{"formula": "cubic VFeSb", "xc": "GW (G0W0@PBE)", "calculated band gap [eV]": 0.2}
{"formula": "α-quartz SiO2", "sg": "P3121", "lab value": "band gap 9.0 eV (quartz, approximate)", "xc": "GW (G0W0@PBEsol)", "calculated band gap [eV]": 8.8}